{"compound": "orthorhombic ordered MgZn0.5Cd0.5PtO4", "space_group": "Imm2", "system": "[010] axis strained by +1%, remaining dimensions unchanged", "method": "DFT-PBEsol", "remark": "doubtful", "mean electronic dielectric constant ε∞": 5.412, "isotropically averaged refractive index n(λ → ∞)": 2.326}
{"compound": "tetragonal PbLi2GeS4", "space_group": "I-42m", "system": "[001] axis strained by +2.4%, remaining dimensions unchanged", "method": "HLE16", "mean electronic dielectric constant ε∞": 5.512, "isotropically averaged refractive index n(λ → ∞)": 2.348, "Δn (ne − no)": -0.017}
{"compound": "rhombohedral ordered In0.5Al2.5N2As", "space_group": "R3", "system": "+2.4% isotropic strain within the (0001) plane", "method": "DFT (LDA)", "mean electronic dielectric constant ε∞": 7.324, "isotropically averaged refractive index n(λ → ∞)": 2.706}
{"compound": "tetragonal AuRaTeF", "space_group": "P4/nmm", "method": "EV93", "remark": "doubtful", "mean electronic dielectric constant ε∞": 7.792, "isotropically averaged refractive index n(λ → ∞)": 2.792}